1. MoNbZr2S8 in Imm2, neutral vacant S site (site 4 of 4), 24-atom cell: r2SCAN+rVV10 mean radial displacement of the defect's first coordination shell (positive outward) 0.137 Å, largest host-atom relaxation distance 0.477 Å